Crystal	Symmetry	Functional	Remark	net spin moment [μB/atom]
C6H5N3	P2_1/m	r2SCAN	-	0.00
Al3Pt4Sc2	Cmce	r2SCAN	-	0.00
Al3Fe4Mn	P4/mmm	r2SCAN	the magnetic order is undecided	0.48
Mo15O48TeY16	P-1	r2SCAN+U	-	0.03
NdNi2Sb2	I4/mmm	r2SCAN	4f moments left out	0.00
BiIrS	P2_13	HSE06	-	0.00
Ho4Sb3	I-43d	r2SCAN	4f moments left out	0.00
Nb6PdRu	Pm-3	r2SCAN	-	0.00
Ag3BiSe4	P-1	r2SCAN+rVV10	-	0.00
Ba5Ga6O14	Cmc2_1	HSE06	-	0.00
AgAl8H48Li7Rb16	C2/m	r2SCANh	-	0.00
B5Ir2Mo2Pt	Amm2	r2SCAN	-	0.00